Computed values

evGW0@r2SCAN predicts that Cu4ZrSnO6 [Cm] has a calculated energy gap of 0.69 eV.
r2SCAN+D4 predicts that rhombohedral AgAu₃Al₄O₈ [R3̄m] has a calculated energy gap of 1.14 eV.